formula	method	remark	ΔrE for separately adsorbed species [eV]
*CF3C(O)O → *CF2C(O)O + *F over Ru(0001)	RPBE//rev-vdW-DF2	not checked against measurements	0.21
cyclo[CH(O)CHCHCHCHCH](ads) + O(ads) → cyclo[CCHCH(O)CHCHCH](ads) + OH(ads) on Mo(321)	RPBE//rev-vdW-DF2	not checked against measurements	0.83